Simulation summary

According to r²SCAN, CsRb2Na15As6 (P31m, No. 157) has a ρ of 2.598 g/cc, an avg. NN distance rNN of 3.015 Å, an a-axis length of 8.761 Å, a length of lattice vector c of 10.56 Å, a mean nearest-neighbour (NN) distance of rubidium for a coordination number of 11 of 3.723 Å and a mean nearest-neighbour (NN) distance of cesium for a coordination number of 11 of 3.763 Å.
According to SOGGA, the (110) surface of Ni8Cu (I4/mmm) (20.8 Å film) (remark: doubtful: it includes the strain energy of another functional's geometry) has a specific surface energy of 2.8 J/m².
At the r2SCAN+D3(BJ)-ATM+SOC level, Mo2GaC MAX phase shows a density of electronic states g(E) within roughly 0.4 eV on either side of the Fermi level of 0.542 states/eV per atom.
At the r²SCAN level, arsenic incorporated on the tin sublattice (site 2 of 2) in NbPd12Sn3 (P4/mmm, No. 123) (site fraction 1/6) shows a substitutional energy of 1.4 eV.
At the N12-SX level, Sr2PtH6 (Cmce) shows a calculated minimum direct band gap of 2.264 eV.
At the HSE06 level, Ru substituting for Pb in rock-salt PbSe (Fm-3m) (1 in 16) (remark: doubtful: it includes the strain energy of another functional's geometry) shows a substitutional energy of 2.4 eV.
According to HSE06, the (10-10) face of Pd2AgZn6 (P-62m, No. 189) (12.8 Å thin film) has a calculated energy gap of 0.0 eV.
At the GGA-PBEsol level, Mg6CuZn (I4/mmm, No. 139) (remark: without LO-TO splitting) shows a top zone-centre optical mode of 258 cm⁻¹.
At the MS-B86bl level, the (001) face of CaPdAs2 (Cmcm, No. 63) (4.6 Å thin film) shows an electron work function of 4.1 eV.
At the HSE06 level, indium incorporated on the cadmium sublattice in CdF2 (cadmium fluoride) (P42/mnm, No. 136) (site fraction 1/8) (remark: doubtful: it includes the strain energy of another functional's geometry) shows a substitutional energy of 0.5 eV.
At the r2SCAN+SOC level, carbon incorporated on the boron sublattice in LaCoBN (P4/nmm, No. 129) (site fraction 1/8) shows a substitutional energy of 1.0 eV.
At the r²SCAN level, the (110) face of Sc2HfGa (P4/mmm, No. 123) (9.0 Å thin film) shows an electron work function of 3.7 eV.
According to LDA, the (100) face of CaFeCoC2 (I-4m2, No. 119) (6.8 Å thin film) (remark: doubtful: it includes the strain energy of another functional's geometry) has a specific surface energy of 2.6 J/m².
At the GGA-PBEsol level, the (10-10) face of Zr3Pt2PdZn3 (P-62m, No. 189) (6.2 Å thin film) shows a density of electronic states g(E) within roughly 0.2 eV on either side of the Fermi level of 0.953 states/eV per atom.
According to PET-OMAD-S (machine-learned potential), Ca3Pd2Ga3Ge (P-62m, No. 189) has a lowest q = 0 optical phonon frequency ν_opt (minus sign if imaginary) of 78.33 cm⁻¹.
According to GGA-PBEsol, Ir3Ni (P4/mmm, No. 123) has a Debye temperature from elastic wave velocities of 439.7 K.
According to r2SCAN+rVV10, Ni2Al2Se5 (P-3m1, No. 164) (remark: not the ground state; doubtful) has a volume of 20 Å³/atom.
According to HSE06, tin incorporated on the germanium sublattice in Hf3Ti2Ge3 (P63/mcm, No. 193) (site fraction 1/12) has a density of electronic states g(E) within roughly 0.4 eV on either side of the Fermi level of 0.384 states/eV per atom.
According to optPBE-vdW, Sc4IrCo2 (R-3m) has a density of electronic states g(E) within roughly 0.2 eV on either side of the Fermi level of 0.631 states/eV per atom.
At the r2SCAN+SOC level, ZrTiMoPd (F-43m, No. 216) shows a density of electronic states g(E) within roughly 0.2 eV on either side of the Fermi level of 0.435 states/eV per atom and an average Fermi velocity of 3.743 10⁵ m/s.
According to HSE06, the (110) face of ZrIrPdAl (F-43m, No. 216) (9.0 Å thin film) has a density of electronic states g(E) within roughly 0.2 eV on either side of the Fermi level of 0.458 states/eV per atom.
According to HSE06, tin incorporated on the magnesium sublattice in NaCl-type magnesium selenide (site fraction 1/27) has a calculated largest gap near EF of 2.189 eV and a calculated electronic gap between occupied and empty levels of 2.189 eV. Experiment gives undoped MgSe (zincblende, F-43m) a band gap of 4.0 eV.
At the r²SCAN level, ScTi7In2C4P2 (Aem2, No. 39) (large pair separation) (remark: doubtful: the cell, or its vacuum, may be too small for this result) shows a pairwise interaction energy ΔE_int (positive = repulsive) of -0.042 eV.
According to PET-OMat-S (machine-learned potential), Sr2RhAuN (P4/mmm, No. 123) has a single-crystal elastic constant C44 of 20.79 GPa, a Poisson's ratio (Voigt–Reuss–Hill average) of 0.283, a polycrystalline P-wave velocity of 3.912 km s⁻¹, a transverse elastic wave velocity in the polycrystal of 2.152 km s⁻¹ and a Debye temperature from elastic wave velocities of 253.4 K.
At the GGA-PBEsol level, Ti4PdS8 (I-4m2, No. 119) shows a lowest q = 0 optical phonon frequency ν_opt (minus sign if imaginary) of 101.3 cm⁻¹.
At the r²SCAN level, HfTaCN (P3m1, No. 156) shows a ΔEf of -1.2 eV atom⁻¹.
At the LDA level, iron incorporated on the zinc sublattice (site 2 of 2) in HZn2BO4 (P21, No. 4) (site fraction 1/8) shows a total spin magnetic moment of the cell of 4.027 μB and a maximum site-projected spin moment of 3.381 μB.
According to r²SCAN, C substituting for N (site 3 of 8) in Y2Sc5InN8 (R3m) (1 in 24) has an a-axis length of 3.274 Å, a length of lattice vector c of 64.06 Å, an average distance from the dopant site to its 6 nearest neighbors of 2.430 Å and a change in average atomic volume of 0.507 %.
According to PET-OMAD-S (machine-learned potential), gold incorporated on the silver sublattice (site 1 of 2) in Ag3PSe4 (I-42m, No. 121) (site fraction 1/12) has a substitutional energy of 0.5 eV.
According to r²SCAN, Ti4Nb3 (P21/m) has a density of electronic states g(E) within roughly 0.4 eV on either side of the Fermi level of 1.448 states/eV per atom.
At the r2SCAN+D3(BJ) level, GaB3N2P2 (Cm, No. 8) shows a density of electronic states g(E) within roughly 0.4 eV on either side of the Fermi level of 0.105 states/eV per atom.
According to PBEsol+SOC, the (100) face of PuCu2Si2 (I4/mmm, No. 139) (3.9 Å thin film) (remark: not the ground state) has an electron work function of 4.1 eV.